* ZrO2 (Pca21), As on O's site, on the 4a site with 3 Zr + 1 O neighbours at a mean 2.23 Å: r2SCAN distance from the As atom to its nearest neighbour, O (charge +5) 1.80 Å, displacement of the As atom from the lattice site (charge +5) 1.60 Å, distance from the As atom to its nearest neighbour, O (charge +3) 1.88 Å, displacement of the As atom from the lattice site (charge +3) 1.19 Å, distance from the As atom to its nearest neighbour, O (charge +1) 1.93 Å, displacement of the As atom from the lattice site (charge +1) 0.71 Å
* WO3 (P21/c), interstitial As: DD-RSH-CAM distance from the As atom to its nearest neighbour, O (charge +3) 1.81 Å
* rhombohedral LaAlO3, aluminum-site arsenic: HSE06 distance from the As atom to its nearest neighbour, O (charge +2) 1.82 Å, displacement of the As atom from the lattice site (charge +2) 0.00 Å, distance from the As atom to its nearest neighbour, O (charge 0) 2.04 Å, displacement of the As atom from the lattice site (charge 0) 0.00 Å
* corundum-type Ga2O3, arsenic in an interstitial position: DD-RSH-CAM distance from the As atom to its nearest neighbour, O (charge +3) 1.75 Å, distance from the As atom to its nearest neighbour, O (charge +1) 1.89 Å, distance from the As atom to its nearest neighbour, O (charge -1) 1.73 Å